Simulation summary

Task: estimate the LDA result for zinc iodide in P4_2/nmc, no. 137.
Answer: V/N 34.1 Å³/atom

Task: estimate the LDA result for InGa7P8 in P3m1.
Answer: cell parameter a 3.837 Å, c 25.38 Å, crystal density 4.364 g/cm³, mean nearest-neighbour distance 2.350 Å, shortest P–neighbor distance in the first coordination shell 2.327 Å and first-shell P bond distance (max.) 2.514 Å

Q: What does PW91 give for RuCoPd2Si8 in P4mm?
A: The electronic DOS in a window of about ±0.4 eV centered on the Fermi energy is 0.296 states/eV per atom.

Q: What does LDA give for Li2 Pb1 in Fd-3m, no. 227?
A: The V/N is 19.4 Å³/atom.

Task: estimate the r2SCAN result for Pd12 Sb1 Sn3 in Pmm2, no. 25.
Answer: electronic DOS in a window of about ±0.4 eV centered on the Fermi energy 0.414 states/eV per atom

Task: estimate the optB88-vdW result for Ge1 Pt2 Si1 Ti2 in P-4m2, no. 115 (biaxially strained by +0.8% in the (001) plane).
Answer: theoretical electronic band gap 0.92 eV

Task: estimate the PBEsol result for S4 Sn3 Te4 Ti1 in R3m, no. 160 (biaxially strained by -0.8% in the (0001) plane).
Answer: ε_zz (z normal to the (0001) plane) 0.678 %

Q: What does Stillinger-Weber (force field) give for S1 Se1 Te1 Zn3 in Imm2, no. 44?
A: The polycrystalline shear modulus in the Voigt-Reuss-Hill approximation is 34.41 GPa, the modulus of elasticity (Hill average) is 91.11 GPa, the Poisson's ratio (Hill) is 0.324, the polycrystalline longitudinal elastic wave velocity v_l is 5.118 km/s, the transverse sound velocity v_t of the polycrystalline aggregate is 2.611 km/s and the θ_D^el is 302.6 K.